Computed values

mBEEF gives the neutral Sr vacancy (V_Sr) in tetragonal Sr2Pd4As3Sb [P-4m2] (30-atom host supercell, chemical potentials taken from the elemental phases) (remark: doubtful: it includes the strain energy of another functional's geometry) a ΔEf of 3.65 eV. PBEsol predicts that a neutral Ga interstitial in GaAl5N4P2 [P3m1] (36-atom cell, from the pure elements) has a ΔEf of 2.98 eV. r²SCAN predicts that a neutral native Ge interstitial (Ge_i) in monoclinic Ba9Ge4O [C2/m] (28-atom host supercell, chemical potentials taken from the elemental phases) has a ΔEf of -0.11 eV. PBEsol gives the neutral Se vacancy (V_Se) (site 6 of 6) in monoclinic Rb2Si2Se5 [C2/c] (36-atom host supercell, chemical potentials taken from the elemental phases) a ΔEf of 1.31 eV. r²SCAN gives the neutral Br vacancy (V_Br) (site 2 of 3) in monoclinic MoBr4 [C2/m] (30-atom simulation cell, Mo-rich chemical potentials) (remark: doubtful: it includes the strain energy of another functional's geometry) a ΔEf of 0.91 eV. TM gives a neutral native Ag interstitial (Ag_i) in tetragonal Au5AgSi [P4/mmm] (28-atom host supercell, chemical potentials taken from the elemental phases) (remark: doubtful: it includes the strain energy of another functional's geometry) a ΔEf of 0.29 eV. PBEsol predicts that a neutral Ir antisite on the Sc site (Ir_Sc) (15-fold site) in orthorhombic Sc3IrO [Cmcm] (30-atom host supercell, chemical potentials taken from the elemental phases) has a ΔEf of 1.47 eV. PBEsol gives the neutral In vacancy (V_In) in orthorhombic Rh2InP [Pmmn] (32-atom host supercell, chemical potentials taken from the elemental phases) a ΔEf of 2.61 eV. r²SCAN gives a neutral Pt antisite on the Cu site (Pt_Cu) (next to 3 Cu and 9 Pt) in trigonal Pt2Cu [P3m1] (36-atom simulation cell, Pt-rich chemical potentials) a ΔEf of -0.12 eV. r2SCAN+D4 gives the neutral Hg vacancy (V_Hg) in cubic BeHg3Te4 [P-43m] (32-atom host supercell, chemical potentials taken from the elemental phases) (remark: doubtful: it includes the strain energy of another functional's geometry) a ΔEf of 1.42 eV. HSE06 gives the neutral Zn vacancy (V_Zn) (site 4 of 8) in trigonal Zn2SeTe [P3m1] (48-atom host supercell, chemical potentials taken from the elemental phases) (remark: doubtful: it includes the strain energy of another functional's geometry) a ΔEf of 4.20 eV. PBEsol gives the neutral Ru vacancy (V_Ru) (14-fold site) in tetragonal Ru3IrCu2Al6 [P4/mmm] (48-atom host supercell, chemical potentials taken from the elemental phases) a ΔEf of 1.48 eV. LDA gives neutral F in an interstitial position (F_i) in monoclinic SnSi7 [P2_1/m] (32-atom simulation cell, Si-rich chemical potentials) (remark: doubtful: it includes the strain energy of another functional's geometry) a ΔEf of -2.55 eV. LDA predicts that the neutral O vacancy (V_O) (next to 1 Pb and 2 Ti) in tetragonal TiPbO4 [I4_1md] (24-atom host supercell, chemical potentials taken from the elemental phases) (remark: doubtful: it includes the strain energy of another functional's geometry) has a ΔEf of 1.92 eV. SevenNet-0 (machine-learned potential) gives the neutral Ni vacancy (V_Ni) (site 4 of 4) in monoclinic TiMoNi4Si9 [Cm] (45-atom host supercell, chemical potentials taken from the elemental phases) a ΔEf of 1.61 eV. PET-MAD-S 1.6 (machine-learned potential) predicts that the neutral Hg vacancy (V_Hg) (site 1 of 2) in trigonal CdHgZnSe3 [P3m1] (36-atom host supercell, chemical potentials taken from the elemental phases) has a ΔEf of 1.97 eV.